Simulation summary

| crystal | space group | system | functional | result |
|---|---|---|---|---|
| BaHfP2 | R-3m | (11-20) surface, 3.9 Å film | r²SCAN | average distance from each atom to its closest neighbor 2.673 Å; film thickness (nucleus to nucleus) 2.557 Å; minimum interatomic distance 2.501 Å |
| PtSi | - | (101) film, about 8 Å thick, with Ni for the outermost Pt | PBEsol | average distance from each atom to its closest neighbor 2.295 Å; thickness d from the bottommost to the topmost atom 6.500 Å; first-neighbor distance from a substitutional site to the film's host atoms 2.190 Å |
| In4GaP5 | I-4 | (100) slab, 13.7 Å film | HSE06 | average distance from each atom to its closest neighbor 2.466 Å; film thickness (nucleus to nucleus) 13.24 Å; minimum interatomic distance 2.281 Å |
| GeSbSe | C2/m | nanosheet, 1 layer | HSE06+D3 | average distance from each atom to its closest neighbor 2.476 Å; thickness d from the bottommost to the topmost atom 3.369 Å; unit-cell parameter a 4.130 Å; cell parameter along the b axis 7.149 Å |
| Ta2WMn | Pmma | (100) slab, 8.9 Å film | r²SCAN | average distance from each atom to its closest neighbor 2.641 Å; film thickness (nucleus to nucleus) 6.726 Å; minimum interatomic distance 2.543 Å |
| CrRu3 | Pmmn | (001) slab, 9.2 Å film | r²SCAN | average distance from each atom to its closest neighbor 2.539 Å; film thickness (nucleus to nucleus) 7.523 Å; minimum interatomic distance 2.512 Å |
| Ga3NAsSb | Imm2 | (010) slab, 7.8 Å film | r²SCAN | average distance from each atom to its closest neighbor 2.201 Å; film thickness (nucleus to nucleus) 6.575 Å; minimum interatomic distance 1.899 Å |
| ScVAu4 | P4/mmm | (110) slab, 9.7 Å film | r²SCAN | average distance from each atom to its closest neighbor 2.801 Å; film thickness (nucleus to nucleus) 7.562 Å; minimum interatomic distance 2.760 Å |